## BaTl3 (space group Cmcm, #63)
DFT-r2SCAN results
reflectivity at 450 nm: 61 %
reflectivity at 550 nm: 64 %
reflectivity at 633 nm: 68 %
reflectivity at 650 nm: 68 %

## YMg7Ag5 (space group Imm2, #44)
DFT-r2SCAN results
reflectivity at 450 nm: 56 %
reflectivity at 550 nm: 68 %
reflectivity at 633 nm: 76 %
reflectivity at 650 nm: 78 %

## Y5NiCu4 (space group P4/mmm, #123)
DFT-r2SCAN results
reflectivity at 450 nm: 35 %
reflectivity at 550 nm: 39 %
reflectivity at 633 nm: 48 %
reflectivity at 650 nm: 51 %

## Sc6TeSe2S3 (space group C2/m)
DFT-r2SCAN results
reflectivity at 450 nm: 20 %
reflectivity at 550 nm: 43 %
reflectivity at 633 nm: 53 %
reflectivity at 650 nm: 54 %

## TiMo5Si2 (space group P-4m2, #115)
DFT-r2SCAN results
reflectivity at 450 nm: 57 %
reflectivity at 550 nm: 61 %
reflectivity at 633 nm: 59 %
reflectivity at 650 nm: 59 %

## Pd4AgSe (space group P21/m, #11)
DFT-r2SCAN results
reflectivity at 450 nm: 53 %
reflectivity at 550 nm: 57 %
reflectivity at 633 nm: 60 %
reflectivity at 650 nm: 60 %

## Pd4AuZn5 (space group P4/mmm, #123)
DFT-r2SCAN results
reflectivity at 450 nm: 47 %
reflectivity at 550 nm: 58 %
reflectivity at 633 nm: 71 %
reflectivity at 650 nm: 73 %

## BaNiZn3 (space group Cmcm, #63)
DFT-r2SCAN results
reflectivity at 450 nm: 55 %
reflectivity at 550 nm: 54 %
reflectivity at 633 nm: 59 %
reflectivity at 650 nm: 60 %

## Y6Pd13Ga4 (space group Im-3m)
DFT-r2SCAN results
reflectivity at 450 nm: 50 %
reflectivity at 550 nm: 48 %
reflectivity at 633 nm: 52 %
reflectivity at 650 nm: 54 %

## MgPdSn2 (space group Cmcm, #63)
DFT-r2SCAN results
reflectivity at 450 nm: 64 %
reflectivity at 550 nm: 63 %
reflectivity at 633 nm: 63 %
reflectivity at 650 nm: 64 %

## TbPtP (space group P-6m2)
DFT-r2SCAN results
reflectivity at 450 nm: 35 %
reflectivity at 550 nm: 41 %
reflectivity at 633 nm: 46 %
reflectivity at 650 nm: 47 %

## ZrZnInGa (space group Pmmm, #47)
DFT-r2SCAN results
reflectivity at 450 nm: 60 %
reflectivity at 550 nm: 59 %
reflectivity at 633 nm: 56 %
reflectivity at 650 nm: 54 %